DFT results

Within HSEsol, Al<sub>2</sub>GaAs<sub>3</sub> (space group P1) is found to have a computed E<sub>g</sub> of 1.76 eV.

Within optB88-vdW, the Ti<sub>6</sub>CN<sub>5</sub> (010) surface (space group C2/m) (13.6 Å film) is found to have a computed E<sub>g</sub> of 0.00 eV.

Within PBE, Al2Ga2CO4 (space group Cc) is found to have a computed E<sub>g</sub> of 3.37 eV.

Within HSE06@PBE, tetragonal WO<sub>3</sub> (space group P4/ncc) is found to have a computed E<sub>g</sub> of 2.62 eV. Measurements on WO3 (P21/c) find a band gap of 2.7 eV (indirect).